r2SCAN predicts that PbBiO2Br (Amm2) has an enthalpy of formation of -1.27 eV atom⁻¹.
PBEsol gives the sodium aluminum silicide Na2AlSi (P4/nmm, no. 129) an electrical resistivity at 300 K of 15.4 μΩ-cm.